We ran transition-state theory on optB88-vdW//r²SCAN+rVV10 on (cyclopentadienyl)tris(dimethylamido)hafnium adsorbed on a full inhibitor layer of acetic acid (bound by AcOH + OH* → C2H3O2* + H2O; 6.7 per nm²) on amorphous HfO2 surface with an OH density of 6.7 nm⁻² (supercell area of 1.19 nm²) (remark: not checked against measurements; one patch of a glass that a learned potential made; with estimated vibrations) and found that its Arrhenius activation energy of molecular desorption (250 °C) is 1.06 eV, its log10 of the rate constant of molecular desorption in s⁻¹ (150 °C) is 6.5, its log10 of the rate constant of molecular desorption in s⁻¹ (250 °C) is 8.9 and its log10 of the rate constant of molecular desorption in s⁻¹ (350 °C) is 10.5.
We ran transition-state theory on r²SCAN+rVV10 on (cyclopentadienyl)tris(dimethylamido)hafnium adsorbed on a full inhibitor layer of butylamine (bound by BuNH2 → C4H11N*; 1.7 per nm²), less one molecule per cell, on a-Si3N4 slab terminated by NH2 (4.3 nm⁻²) and NH (4.3 nm⁻²) (supercell area of 1.16 nm²) (remark: not checked against measurements; one patch of a glass that a learned potential made; the slab has a lower form; with estimated vibrations) and found that its Arrhenius activation energy of molecular desorption (250 °C) is 1.06 eV, its log10 of the prefactor of molecular desorption in s⁻¹ (250 °C) is 19.1, its log10 of the rate constant of molecular desorption in s⁻¹ (150 °C) is 6.5, its log10 of the rate constant of molecular desorption in s⁻¹ (250 °C) is 8.9 and its log10 of the rate constant of molecular desorption in s⁻¹ (350 °C) is 10.5.
We ran transition-state theory on r²SCAN+rVV10 on bis(cyclopentadienyl)ruthenium adsorbed on a full inhibitor layer of butanal (bound by butanal → C4H7O* + ½ H2; 3.8 per nm²) on bare Ru(0001) (1.57 nm² cell) (remark: not checked against measurements; with estimated vibrations) and found that its Arrhenius activation energy of molecular desorption (250 °C) is 0.61 eV, its log10 of the prefactor of molecular desorption in s⁻¹ (250 °C) is 16.3, its log10 of the rate constant of molecular desorption in s⁻¹ (150 °C) is 9.0, its log10 of the rate constant of molecular desorption in s⁻¹ (250 °C) is 10.4 and its log10 of the rate constant of molecular desorption in s⁻¹ (350 °C) is 11.4.
We ran transition-state theory on optB88-vdW//r²SCAN+rVV10 on MoCl5 adsorbed on a full inhibitor layer of 1-hexene (bound by BuCHCH2 → C6H11* + ½ H2; 3.4 per nm²), less one molecule per cell, on bare W(110) (1.48 nm² cell) (remark: not checked against measurements; with estimated vibrations) and found that its Arrhenius activation energy of molecular desorption (400 °C) is 2.35 eV, its log10 of the rate constant of molecular desorption in s⁻¹ (250 °C) is -4.0, its log10 of the rate constant of molecular desorption in s⁻¹ (400 °C) is 1.0 and its log10 of the rate constant of molecular desorption in s⁻¹ (550 °C) is 4.2.
When B2H6 adsorbed on methylated amorphous SiO2 (a model of SiOCH), with 2.8 Si-CH3 and 1.4 OH per nm² (1.45 nm² cell) is calculated with transition-state theory on optB88-vdW//r²SCAN+rVV10 (remark: not checked against measurements; one patch of a glass that a learned potential made; the slab may have a lower form), the Arrhenius activation energy of molecular desorption (250 °C) is 0.44 eV, the log10 of the rate constant of molecular desorption in s⁻¹ (150 °C) is 9.5, the log10 of the rate constant of molecular desorption in s⁻¹ (250 °C) is 10.5, the log10 of the rate constant of molecular desorption in s⁻¹ (350 °C) is 11.2 and the log10 of the rate constant of molecular desorption in s⁻¹ (450 °C) is 11.6.
We ran transition-state theory on r²SCAN+rVV10 on MoO2Cl2 adsorbed on a full inhibitor layer of diethyl sulfide (bound by Et2S → C2H5S* + C2H5*; 2.6 per nm²) on clean molybdenum (110) surface (supercell area of 1.54 nm²) (remark: not checked against measurements; the inhibitors move aside, over an unknown barrier; with estimated vibrations) and found that its Arrhenius activation energy of molecular desorption (400 °C) is 3.92 eV, its log10 of the prefactor of molecular desorption in s⁻¹ (400 °C) is 18.2, its log10 of the rate constant of molecular desorption in s⁻¹ (250 °C) is -19.7, its log10 of the rate constant of molecular desorption in s⁻¹ (400 °C) is -11.2 and its log10 of the rate constant of molecular desorption in s⁻¹ (550 °C) is -5.9.
We ran transition-state theory on rev-vdW-DF2//r²SCAN+rVV10 on Mo(CO)6 adsorbed on a full inhibitor layer of benzotriazole (bound by benzotriazole + OH* → C6H4N3* + H2O; 3.6 per nm²) on amorphous Al2O3 surface with an OH density of 7.2 nm⁻² (supercell area of 1.11 nm²) (remark: not checked against measurements; one patch of a glass that a learned potential made; the slab has a lower form; with estimated vibrations) and found that its Arrhenius activation energy of molecular desorption (250 °C) is 0.37 eV, its log10 of the rate constant of molecular desorption in s⁻¹ (150 °C) is 12.0 and its log10 of the rate constant of molecular desorption in s⁻¹ (250 °C) is 12.8.
We ran transition-state theory on r²SCAN+rVV10 on MoO2Cl2 adsorbed on a full inhibitor layer of pivalic acid (bound by tBuCOOH → C5H9O2* + ½ H2; 3.9 per nm²) on clean TiN(100) surface (supercell area of 1.78 nm²) (remark: not checked against measurements; the adsorbed precursor is ionized, so this holds only at about one per cell; the reference layer relaxed to a lower form; with estimated vibrations) and found that its Arrhenius activation energy of molecular desorption (400 °C) is 0.52 eV, its log10 of the prefactor of molecular desorption in s⁻¹ (400 °C) is 16.4, its log10 of the rate constant of molecular desorption in s⁻¹ (250 °C) is 11.4 and its log10 of the rate constant of molecular desorption in s⁻¹ (400 °C) is 12.6.
We ran transition-state theory on r²SCAN+rVV10 on (cyclopentadienyl)tris(dimethylamido)hafnium adsorbed on a full inhibitor layer of benzotriazole (bound by benzotriazole → C6H4N3* + ½ H2; 4.7 per nm²), less one molecule per cell, on clean copper (111) surface (supercell area of 1.48 nm²) (remark: not checked against measurements; with estimated vibrations) and found that its Arrhenius activation energy of molecular desorption (250 °C) is 0.72 eV, its log10 of the prefactor of molecular desorption in s⁻¹ (250 °C) is 19.1, its log10 of the rate constant of molecular desorption in s⁻¹ (150 °C) is 10.5 and its log10 of the rate constant of molecular desorption in s⁻¹ (250 °C) is 12.2.
When bis(ethylcyclopentadienyl)ruthenium adsorbed on a full inhibitor layer of 3-hexyne (bound by hexyne + H* → C6H11*; 3.0 per nm²) on hydroxylated m-ZrO2(-111), bridging OH coverage 4.5 nm⁻² (supercell area of 1.33 nm²) is calculated with transition-state theory on HSE06-D3(BJ)//r²SCAN+rVV10 (remark: not checked against measurements; with estimated vibrations), the Arrhenius activation energy of molecular desorption (250 °C) is 0.58 eV, the log10 of the rate constant of molecular desorption in s⁻¹ (150 °C) is 11.3 and the log10 of the rate constant of molecular desorption in s⁻¹ (250 °C) is 12.7.